With r²SCAN, we obtain for the (310) surface of CaAu8Al4 (I4/mmm) a WF of 4.43 eV.